DFT results

Al6AgPtRu (P4mm, no. 99) / DFT (r2SCAN) / volume: 17.7 Å³ per atom
WNbB(001) surface (Cmcm, no. 63), film 6.3 angstroms in thickness / PET-OMAD-S (machine-learned potential) / surface energy: 3.75 J/m²
In5PdCa (P4/mmm, no. 123), Sn replacing In (11-fold site), 1/20 substitution / vdW-DF3-opt2 (remark: doubtful: it includes the strain energy of another functional's geometry) / substitution energy: 0.12 eV
copper(I) tetrachloroaluminate (CuAlCl4) (I-4, no. 82), Ti replacing Al, 1/5 substitution / DFT (r2SCAN) / net spin moment of the cell: 1 μB / largest spin moment on one atom: 0.849 μB
ZnPd5Nb (P4/mmm, no. 123), Al replacing Zn, 1/4 substitution / DFT (r2SCAN) / substitution energy: -1.20 eV
Ru2LaP2(101) surface (I4/mmm, no. 139), film 11.3 angstroms in thickness / DFT (LDA) / work function: 4.90 eV
AlCoY2 (P4/mmm, no. 123), Si replacing Al, 1/8 substitution / PBEsol+DMFT / largest lasting moment of a d shell in the paramagnet: 0.677 μB / largest instantaneous moment of a d shell: 1.536 μB
Li2FeBr4 (Cmmm), neutral Br vacancy (4-fold site), 28-atom cell, from the pure elements / SevenNet-l3i5 (machine-learned potential) / formation energy: 1.82 eV
AlCu2Ta(110) surface (P4/mmm, no. 123), film 8.1 angstroms in thickness / TM (remark: doubtful) / density of states within about 0.2 eV of the Fermi level: 0.562 states/eV per atom
AlMnLa3S7 (P6_3, no. 173), Y replacing La, 1/6 substitution / PBEsol+DMFT (remark: not the ground state) / largest lasting moment of a d shell in the paramagnet: 4.698 μB / largest instantaneous moment of a d shell: 4.730 μB
Zn3CdMg3O7 (R3m, no. 160), neutral Zn vacancy (site 3 of 3), pure-element reservoirs, 42-atom supercell / DFT-PBEsol / formation energy: 5.53 eV
Cd2BeMgTe4(010) surface (Cm, no. 8), film 8.8 angstroms in thickness / hybrid DFT (HSE06) / electron affinity: 3.23 eV
Co3Sc2Si(10-10) surface (P6_3/mmc, no. 194), film 4.3 angstroms in thickness / HISS (remark: doubtful) / work function: 3.23 eV
CdRb2SbH (P2_1/m, no. 11) / DFT (r2SCAN) (remark: doubtful) / hole mass (harmonic mean over directions): 2.117 m_e
Y2CuTe (Cmcm), (010) surface, 11.2 Å film / DFT (r2SCAN) / mean distance to the nearest neighbour: 2.874 Å / distance between the film's outermost nuclei: 8.982 Å / shortest distance between two atoms: 2.628 Å
Sn2GaIn9 (P4/mmm, no. 123), neutral Ga antisite on the In site (site 3 of 4), 24 atoms/cell / DFT (r2SCAN) / density of states within about 0.4 eV of the Fermi level: 0.462 states/eV per atom
ZnLa3O6 (Cmc2_1, no. 36) / DFT (r2SCAN) / density of states within about 0.4 eV of the Fermi level: 0.895 states/eV per atom
Zr4V3N7 (R3m), S substituting for N (site 7 of 7), 4.76% S / DFT (r2SCAN) (remark: doubtful: the cells may be in different spin or electronic states, so their differences needn't come from the stated change) / lattice constant a: 3.206 Å / change in volume per atom: 5.213 %
Ta4AuC2As (P-6m2) / HISS / density of states within about 0.2 eV of the Fermi level: 0.222 states/eV per atom
Sn3S5Se (P31m, no. 157) / HSE06+D3 / calculated band gap: 2.27 eV
Cd2Zn2Ca3 (Immm, no. 71) / DFT (LDA) / density of states within about 0.4 eV of the Fermi level: 0.676 states/eV per atom
zinc-blende SiGe (F-43m, no. 216), Nb replacing Si, 1/27 substitution / DFT (r2SCAN) / lattice constant a: 5.563 Å / mean distance from the doped site to its 4 nearest neighbours: 2.526 Å / change in volume per atom: 0.952 %
VNbTaN3 (P3m1, no. 156), C replacing N (next to 3 Nb and 3 Ta), x_C = 16.7% / WC / density of states within about 0.4 eV of the Fermi level: 0.326 states/eV per atom
Co2TmGe2 (I4/mmm, no. 139) / PBEsol+SOC / magnetic moment: 0.24 μB per atom
digallium pentatelluride (Ga2Te5) (Cmc2_1, no. 36) / r2SCAN+rVV10 (remark: doubtful: two programs disagree under rev-vdW-DF2) / electron effective mass: 0.30 electron masses
LiBaGaP2 (C2/m) / DFT-PBEsol / volume: 21.4 Å³ per atom
CaV2O6 (C2/m), Pb substituting for V, 1 in 6 / DFT (r2SCAN) / net spin moment of the cell: 1 μB / largest spin moment on one atom: 0.876 μB
CoVSrP2(100) surface (I-4m2, no. 119), film 7.6 angstroms in thickness / WC / work function: 3.42 eV
BiAg6Mg (P-6m2, no. 187), Au replacing Ag (site 2 of 2), 1/18 substitution / DFT-PBEsol / substitution energy: -0.27 eV
Cu2MnGeS4 (I-42m), Cd substituting for Cu, 1 in 8 / hybrid DFT (HSE06) (remark: doubtful: it includes the strain energy of another functional's geometry) / substitution energy: 1.08 eV
SnSi5C2Ge4 (P3m1, no. 156), neutral Ge vacancy (site 2 of 4), pure-element reservoirs, 36-atom supercell / DFT-PBEsol / formation energy: 2.13 eV
GaInScN3 (Cc, no. 9), Y replacing Sc, 1/6 substitution / hybrid DFT (HSE06) / calculated widest gap near the Fermi level: 3.152 eV / calculated gap between filled and empty levels: 3.152 eV